Calculated properties

Li11CuMo6O24 (P1) was studied in HSE, where its calculated energy band gap equals 3.59 eV.
LaPd3Si2 (P6/mmm) was studied in r²SCAN, where its net magnetic moment μ equals 0.00 Bohr magnetons per atom.
WNi9Pt2 (C2/m) was studied in r²SCAN (remark: the magnetic order is undecided), where its maximum on-site magnetic moment equals 0.89 μ_B, its μ_0M equals 0.38 T, its abs(P(E_F)) equals 30 % and its ferromagnetic stabilization energy relative to the lowest competing magnetic order equals 0.0 meV per magnetic atom.
Within r²SCAN, a (11-20)-oriented surface of Ac2MgGeO6 (R32) is found to have a surface energy σ of 1.35 J m-2.
Within r²SCAN, Sc3ON2 (C2/m) is found to have a cell volume per atom of 11.2 A^3/atom.
Within r²SCAN, ordered Ba0.5Sr0.5HfO3 (P4/mmm) is found to have a density of 7.89 g cm⁻³, a formation energy with respect to competing phases of 19 meV per atom and a cohesive energy E_c of 6.99 eV atom⁻¹.
Within r²SCAN, C15 HfZn2 is found to have a density of 10.64 g cm⁻³, a formation energy with respect to competing phases of -43 meV per atom, a cohesive energy E_c of 3.41 eV atom⁻¹ and a density of states at the Fermi energy of 0.45 per eV per atom.
Within r²SCAN+U, Ba2CoSbO6 (Amm2) is found to have a density of 6.76 g cm⁻³ and a formation energy with respect to competing phases of 27 meV per atom.